1. the gas-phase dissociation W(CO)4(NCMe)⁺ → W(CO)3(NCMe) + CO⁺, NCMe: acetonitrile: ωB97M-V//ωB97X-D3(BJ) (remark: not checked against measurements; far from the other functionals) dissociation energy at 0 K 9.16 eV
2. otherwise H-covered 4H-SiC(000-1) with bilayer steps, reaction N2(g) → N2* (addition to dangling bonds; one N atom bonds to each site) at two neighbouring atoms of a step's edge (bare Si and bare Si), 2.62 nm² cell: rev-vdW-DF2//r2SCAN+rVV10 (remark: r2SCAN+rVV10 missed its lab check on barriers; a spin crossing wasn't calculated; a structure isn't fully relaxed; its electronic state is in doubt) transition-state energy (relative to the separated reactants) 0.00 eV
3. monoclinic zirconium dioxide, vanadium substituting for zirconium: r²SCAN distance from the V atom to its nearest neighbour, O (charge -2) 2.01 Å, displacement of the V atom from the lattice site (charge -2) 0.23 Å
4. RhAl (space group Pm-3m), free-standing 0.81 nm diameter [111] nanowire, 20 atoms per repeat, as Al10Rh10, 300 K, current along the wire: r²SCAN (remark: not checked against measurements) ballistic conductance (Fermi level shifted by -0.2 eV) 3.73 G₀, ballistic conductance (Fermi level shifted by -0.1 eV) 3.83 G₀, ballistic conductance (Fermi level shifted by +0.1 eV) 3.39 G₀, ballistic conductance (Fermi level shifted by +0.2 eV) 4.93 G₀
5. GaF<sub>3</sub>(01-12) plus one GaF<sub>3</sub> unit, reaction Ga* + 3 F* + 2 CH4(g) → GaF(CH3)2(g) + 2 HF(g) at the added Ga atom (originally bonded to 6 F), A = 2.01 nm² per surface cell: rev-vdW-DF2//r2SCAN+rVV10 (remark: r2SCAN+rVV10 missed its lab check on which materials etch) overall reaction energy per atom removed 3.64 eV
6. H at the Σ5 (001) twist boundary in face-centred cubic Cu, one segregated atom for every 0.64 nm² of boundary: r²SCAN (remark: only its sign was checked against measurements) Rice-Wang change in the work of separation per solute atom (negative if embrittling) (solute at its most stable site on either fracture surface) -0.54 eV, change in the work of separation per area (solute at its most stable site on either fracture surface) -0.14 J/m²
7. YNi2B2C (space group I4/mmm), r2SCAN structure: GGA-PBEsol mean Fermi velocity 4.33 ×10⁵ m/s
8. amorphous ternary oxide containing indium and zinc in a mole ratio of 1 to 2, interstitial H (charge 0; with a neutral H atom or a hole on O): HSE06 on r2SCAN geometries (remark: not checked against measurements; a learned potential made the glass; such forms are almost never the stable ones; some sites aren't minima in HSE06; most sites ionize in HSE06) standard deviation of the whole ESR pattern from In, Ga and H hyperfine splittings (mean over 12 sites) 21.4 mT, standard deviation of the whole ESR pattern from In, Ga and H hyperfine splittings (lowest of 12 sites) 13.6 mT, standard deviation of the whole ESR pattern from In, Ga and H hyperfine splittings (highest of 12 sites) 33.4 mT, scatter (1σ) of the standard deviation of the whole ESR pattern from In, Ga and H hyperfine splittings (over 12 sites) 6.5 mT